{"formula": "amorphous HfO₂ surface bearing 6.7 OH groups per nm²", "case": "reaction O-H* + Hf(OtBu)4 → O-Hf(OtBu)3* + tBuOH (Hf(OtBu)4 = tetrakis(tert-butoxo)hafnium) at a full inhibitor layer of ethanol (bound by EtOH + OH* → C2H5O* + H2O; 5.9 per nm²), 10 Pa gas pressure, 1.19 nm² cell", "xc": "transition-state theory on ωB97M-V//r2SCAN+rVV10", "remark": "not checked against measurements; a lower path may exist; crowded by its periodic images; from a constrained structure, not a true saddle; one patch of a glass that a learned potential made; with estimated vibrations", "log10 of the rate constant of the reaction from the adsorbed state in s⁻¹ (250 °C)": -41.0}
{"formula": "amorphous Si₃N₄ surface with 4.3 F atoms and 4.3 NH groups per nm²", "case": "reaction F* + MoCl5 → Cl* + MoFCl4, 10 Pa gas pressure, 1.16 nm² cell", "xc": "transition-state theory on rev-vdW-DF2//r2SCAN+rVV10", "remark": "this method missed its lab check on sticking probabilities; a lower path may exist; its edge-sharing tetrahedra may be unusually reactive; one patch of a glass that a learned potential made; the slab has a lower form; with estimated vibrations", "log10 of the rate constant of the reaction from the adsorbed state in s⁻¹ (250 °C)": 0.5}
{"formula": "amorphous SiO2 with 4.1 OH per nm²", "case": "reaction O-H* + Hf(MeCp)2Me(OMe) → O-Hf(MeCp)2Me* + MeOH (Hf(MeCp)2Me(OMe) = methoxo(methyl)bis(methylcyclopentadienyl)hafnium) at a full inhibitor layer of acetic acid (bound by AcOH + OH* → C2H3O2* + H2O; 3.4 per nm²), 1.45 nm² cell, gas at 10 Pa", "xc": "transition-state theory on HSE06-D3(BJ)//r2SCAN+rVV10", "remark": "not checked against measurements; a spectator ligand has slipped on or left its metal; from a constrained structure, not a true saddle; one patch of a glass that a learned potential made; the slab has a lower form; with estimated vibrations", "log10 of the rate constant of the reaction from the adsorbed state in s⁻¹ (250 °C)": -10.7}
{"formula": "Ru(0001) (clean surface)", "case": "reaction HfCp(NMe2)3 → Hf(C5H5)(NMe2)2* + NMe2* (HfCp(NMe2)3 = (cyclopentadienyl)tris(dimethylamido)hafnium) at a full inhibitor layer of C6H6 (bound by C6H6 → C6H6*; 2.5 per nm²), 10 Pa gas pressure, 1.57 nm² cell", "xc": "transition-state theory on optB88-vdW//r2SCAN+rVV10", "remark": "not checked against measurements; includes a rearrangement of the surface; the inhibitors move aside, over an unknown barrier; with estimated vibrations", "log10 of the rate constant of the reaction from the adsorbed state in s⁻¹ (250 °C)": -13.1}